Simulation summary

Experimentally, unstrained MnNi3 (Pm-3m) has an ordered moment of 3.15 μB (for Mn, atomically ordered alloy, approximate value).
Task: estimate the optB88-vdW result for L12 MnNi₃ in Pm-3m (+1% uniaxial deformation along [110]).
Answer: N(E) within ~0.2 eV of EF 1.087 states/eV per atom, ⟨vF⟩ 2.459 10⁵ m/s, spin polarization around the Fermi energy 4.11 %, largest on-site spin moment 3.181 μ_B, strain energy per atom 0.781 meV per atom and applied uniaxial stress (σ > 0 for tension) 2.228 GPa

Q: What does r2SCAN+SOC give for trigonal Pb₇Ge₄Si in P3m1?
A: The N(E) within ~0.4 eV of EF is 0.336 states/eV per atom.

Task: estimate the HISS result for AlB2-type LuB₂ in P6/mmm (remark: doubtful).
Answer: highest Γ-point phonon frequency of the simulation cell 778.7 cm^-1

Task: estimate the HSE06 result for BaSrGa2Al2 in P4mm.
Answer: N(E) within ~0.4 eV of EF 0.234 states/eV per atom